r2SCAN+rVV10 gives an Ir dopant on a Sr site (Ir_Sr) (9-fold site) in Ruddlesden–Popper Sr₃Ti₂O₇ [I4/mmm] (1-in-12 replacement) a net spin magnetic moment per cell of 1 μ_B and a maximum local spin moment of 0.540 μ_B. DFT-LDA gives Au substituting for Mo in α-MoO3 [Pnma] (25% Au) a net spin magnetic moment per cell of 1.057 μ_B and a maximum local spin moment of 0.418 μ_B. PBEsol+U+SOC gives a Ni dopant on a Si site (Ni_Si) in Si₂CN₄ [Pc] (1-in-8 replacement) a net spin magnetic moment per cell of 3.993 μ_B, a maximum local spin moment of 1.912 μ_B and a maximum absolute site-resolved orbital moment m_orb of 0.158 μ_B. r2SCAN+rVV10 predicts that Ge substituting for Ga (site 1 of 2) in In5Ga2As7 [R3m] (25% Ge) (remark: doubtful) has a net spin magnetic moment per cell of 0.107 μ_B and a maximum local spin moment of 0.026 μ_B. r²SCAN predicts that a W dopant on an As site (W_As) in Ge₂As₂Te₅ [P3̄m1] (1-in-8 replacement) has a net spin magnetic moment per cell of 3 μ_B and a maximum local spin moment of 2.136 μ_B. HSE06+D3(BJ) predicts that Ga₈RhSe₇ [C2/m] (small pair separation) (remark: doubtful) has a net spin magnetic moment per cell of 0.000 μ_B and a maximum local spin moment of 0.000 μ_B. GGA-PBEsol gives a neutral Cu-site vacancy (V_Cu) in a sheet of Cu₂SnCl₆ (36-atom simulation cell) a net spin magnetic moment per cell of 1 μ_B and a maximum local spin moment of 0.183 μ_B. r2SCAN+rVV10 gives a Tl dopant on a Pb site (Tl_Pb) (site 1 of 2) in Pb₃O₄ [Pbam] (16.7% Tl doping) (remark: doubtful) a net spin magnetic moment per cell of 0.126 μ_B and a maximum local spin moment of 0.018 μ_B. r²SCAN gives a F dopant on an O site (F_O) (site 1 of 2) in β-RbCO₂ (1-in-16 replacement) a net spin magnetic moment per cell of 1 μ_B and a maximum local spin moment of 0.160 μ_B. BLYP predicts that a P dopant on an O site (P_O) (6-fold site) in A-type Y₂O₃ (1-in-18 replacement) has a net spin magnetic moment per cell of 1 μ_B. rVV10 predicts that a P dopant on a Se site (P_Se) (site 4 of 5) in ordered HfS₀.₇₅Se₁.₂₅ [P3m1] (1-in-20 replacement) (remark: doubtful) has a net spin magnetic moment per cell of 0.286 μ_B and a maximum local spin moment of 0.049 μ_B. r²SCAN gives an Ag dopant on a Mn site (Ag_Mn) in HMnNiO₃ [Cmc2₁] (1-in-4 replacement) a net spin magnetic moment per cell of 4 μ_B and a maximum local spin moment of 3.362 μ_B. r2SCAN+rVV10 predicts that a Mn dopant on a Ge site (Mn_Ge) in Cd₂GeAs₄ [Pnma] (1-in-4 replacement) (remark: doubtful: the moment doesn't fit the electron count, so bands are partly filled on this k-mesh) has a net spin magnetic moment per cell of 3.556 μ_B and a maximum local spin moment of 3.797 μ_B. DFT-LDA gives a Si dopant on a N site (Si_N) (site 3 of 7) in Y₃Sc₄N₇ [Imm2] (1-in-14 replacement) (remark: doubtful) a net spin magnetic moment per cell of 0.210 μ_B and a maximum local spin moment of 0.034 μ_B. PBEsol+SOC predicts that Rh substituting for Mg in orthorhombic MgSiN2 [Pna21] (1 in 8) has a net spin magnetic moment per cell of 0.999 μ_B, a maximum local spin moment of 0.613 μ_B and a maximum absolute site-resolved orbital moment m_orb of 0.209 μ_B. rev-vdW-DF2+U gives N substituting for O (site 1 of 4) in Cu4Ga3AlO8 [P-3m1] (12.5% N) (remark: doubtful: the moment doesn't fit the electron count, so bands are partly filled on this k-mesh) a net spin magnetic moment per cell of 0.868 μ_B and a maximum local spin moment of 0.401 μ_B. optPBE-vdW predicts that a neutral Si vacancy (next to 5 Fe and 3 Mn) in MnFeSi [P3m1] (36-atom cell) (remark: not the ground state; doubtful: the moment doesn't fit the electron count, so bands are partly filled on this k-mesh) has a net spin magnetic moment per cell of 25.05 μ_B and a maximum local spin moment of 2.465 μ_B. HSE predicts that a neutral P-site vacancy (V_P) in Li₂Ba₂PSb [P6̄m2] (24-atom simulation cell) (remark: doubtful) has a net spin magnetic moment per cell of 0.500 μ_B and a maximum local spin moment of 0.006 μ_B. DFT-LDA gives a neutral As vacancy (site 2 of 2) in Ga4As3Sb [Pmm2] (32-atom cell) (remark: doubtful: the moment doesn't fit the electron count, so bands are partly filled on this k-mesh) a net spin magnetic moment per cell of 0.614 μ_B and a maximum local spin moment of 0.122 μ_B. MN12-SX gives a neutral Cr-site vacancy (V_Cr) in CrAl [Fd3̄m] (32-atom simulation cell) (remark: doubtful) a net spin magnetic moment per cell of 6 μ_B. r²SCAN predicts that F substituting for O (site 3 of 6) in ZnIn2VO6 [P1] (1 in 18) has a net spin magnetic moment per cell of 4 μ_B and a maximum local spin moment of 1.587 μ_B. RS-DDH gives a Sb dopant on a Te site (Sb_Te) in Na₃TeH [P6₃/mmc] (1-in-6 replacement) a net spin magnetic moment per cell of 1 μ_B and a maximum local spin moment of 0.431 μ_B. MVS gives a Pb dopant on a Cu site (Pb_Cu) in CuH₆N₂Br [C2/c] (1-in-4 replacement) a net spin magnetic moment per cell of 0.998 μ_B and a maximum local spin moment of 0.287 μ_B. TASK predicts that Ge substituting for Al (site 3 of 3) in In4GaAl3P8 [Pm] (1 in 6) (remark: doubtful: the moment doesn't fit the electron count, so bands are partly filled on this k-mesh) has a net spin magnetic moment per cell of 0.556 μ_B and a maximum local spin moment of 0.120 μ_B. HISS gives a Sb dopant on a Se site (Sb_Se) in HfSeH₂ [R3m] (1-in-16 replacement) (remark: doubtful) a net spin magnetic moment per cell of 0.250 μ_B and a maximum local spin moment of 0.062 μ_B. r²SCAN gives Cu substituting for Zn in ZnTa2N4 [I41/amd] (1 in 4) (remark: doubtful: the moment doesn't fit the electron count, so bands are partly filled on this k-mesh) a net spin magnetic moment per cell of 0.875 μ_B and a maximum local spin moment of 0.414 μ_B. GAM gives a neutral Zn-site vacancy (V_Zn) in BaCaZnTe₃ [Cmcm] (36-atom simulation cell) (remark: doubtful: the moment doesn't fit the electron count, so bands are partly filled on this k-mesh) a net spin magnetic moment per cell of 1.068 μ_B and a maximum local spin moment of 0.194 μ_B. SOGGA gives a Ti dopant on a Bi site (Ti_Bi) (site 1 of 2) in Sr₂Bi₂O₇ [Imma] (1-in-8 replacement) a net spin magnetic moment per cell of 1 μ_B and a maximum local spin moment of 0.549 μ_B. SCAN predicts that an As dopant on a Te site (As_Te) in Pb₂CdSeTe₂ [P3̄m1] (1-in-8 replacement) (remark: doubtful: the moment doesn't fit the electron count, so bands are partly filled on this k-mesh) has a net spin magnetic moment per cell of 0.889 μ_B and a maximum local spin moment of 0.135 μ_B. optB88-vdW gives a Co dopant on a Zr site (Co_Zr) in ZrTe₅ [Cmcm] (1-in-6 replacement) (remark: doubtful: the moment doesn't fit the electron count, so bands are partly filled on this k-mesh) a net spin magnetic moment per cell of 3.5 μ_B and a maximum local spin moment of 1.997 μ_B. r²SCAN predicts that W substituting for U in Ba2UMnO6 [Fm-3m] (1 in 4) has a net spin magnetic moment per cell of 20 μ_B and a maximum local spin moment of 4.285 μ_B. GGA-PBEsol predicts that the neutral Al self-interstitial (Alᵢ) in La₂ScAlO₆ [R3] (30-atom simulation cell) (remark: doubtful) has a net spin magnetic moment per cell of 0.279 μ_B and a maximum local spin moment of 0.067 μ_B.